Computed values

LC-ωPBE predicts that oxygen vacancy near the Si4O5N2/Si(001) interface (4.7 Å into the amorphous Si4O5N2 from interface 1, total charge 0, reaction: among the atoms of Si-Si + a free H atom, a step that forms Si-H) (remark: one path at one site in one model; not checked against measurements) has an energy of the final state relative to the neutral site alone and a free H atom of -3.37 eV.
DFT (r2SCAN) predicts that near-interface regular Si–O bond, a-La2O3 on a-SiO2 (2.7 Å into the amorphous SiO2 from interface 1, total charge 0, reaction: Si-O + a free H atom → Si• + H-O) (remark: one path at one site in one model; an end point may not be fully relaxed; may include a change elsewhere in the stack; not checked against measurements) has an energy of the final state relative to the neutral site alone and a free H atom of -0.11 eV.